DFT results

Calculations on tetragonal Ti2GeO6 (space group P42/mnm) with r²SCAN shifted to the HSE06 gap yield a direct absorption edge (α = 1 μm⁻¹) of 3.91 eV, a theoretical absorption edge offset above Eg of 0.93 eV, a direct absorption edge (α = 10 μm⁻¹) of 4.42 eV, a direct-transition absorption coefficient α(589 nm) of 0.00 per μm and a limiting efficiency of a 0.5-micrometre-thick solar cell based on the direct absorption spectrum of 0.4 %.
With DFT (r2SCAN), we obtain for La2AgGa7 (space group P-4m2) a hyperbolic bandwidth of 0.00 eV and an absorptive part ε2 of the interband dielectric function averaged from 800 to 2500 nm of 52.
Calculations on cubic Cs2Ba2(CO3)3 (space group I213) with DFT (r2SCAN) yield a bulk modulus B of 41 GPa.
Calculations on orthorhombic Ac3SiSe2 (space group Immm) with r²SCAN+rVV10 yield an absorptive part ε2 of the interband dielectric function averaged from 800 to 2500 nm of 3.4.
With DFT (r2SCAN), we obtain for the 155Gd Mössbauer spectrum of GdAlO3 (space group Imma) a Gd isomer shift relative to the SmPd3 source of 0.58 mm/s, a Gd quadrupole coupling constant of -5.87 mm/s, a Vzz(Gd) of -13.3 ×10²¹ V/m² and a ηQ(Gd) of 0.60.
With DFT (r2SCAN), we obtain for CaPt3Al6 (space group P21/m) a real part of the relative permittivity at 633 nm of -1.5 and an optical dielectric constant (imaginary part, 633 nm) of 15.
Calculations on cubic Ca2HgSn (space group Fm-3m) with DFT (r2SCAN) yield a ratio of bulk modulus to shear modulus of 1.28, a longitudinal sound velocity vL of 3.70 km/s, a speed of sound (transverse waves) of 2.29 km/s, a Debye sound velocity vD of 2.53 km/s, a T_Debye of 248 K and a glass limit of κ_lat of 0.50 W/(m·K).
Calculations on Y4Ru3Pt (space group Pmmm) with DFT (r2SCAN) yield a N(EF) including spin-orbit coupling of 0.46 per eV per atom and a SOC-corrected cohesive energy of 5.53 eV atom⁻¹.
Calculations on tetragonal Fe2IrPd (space group P4/mmm) with DFT (r2SCAN) yield a n(Fe 3d) per atom summed over filled states of 6.5, a mean energy of the filled iron 3d states measured from the Fermi level of -3.73 eV, a n(Ir 5d) per atom summed over filled states of 8.1, a mean energy of the filled iridium 5d states measured from the Fermi level of -3.56 eV, a n(Pd 4d) per atom summed over filled states of 9.3 and a mean energy of the filled palladium 4d states measured from the Fermi level of -3.50 eV.
With r²SCAN+U+rVV10, we obtain for V2AtBr5 (space group C2) a theoretical Eg^dir of 1.06 eV and a theoretical band gap including spin-orbit coupling of 0.73 eV.
With DFT (r2SCAN), we obtain for Au2InSb (space group R-3m) a Vzz(In) of 4.38 ×10²¹ V/m², a ηQ(In) of 0.00, an In NQCC (absolute value) of 81.8 MHz and a highest ν_NQR(In) of 13.6 MHz.
Calculations on orthorhombic Fr2LiAsO4 (space group Cmc21) with DFT (r2SCAN) yield an avg. Bader charge (Fr) of 0.88 e, an avg. Bader charge (Li) of 0.90 e, an avg. Bader charge (As) of 2.75 e and an avg. Bader charge (O) of -1.35 e.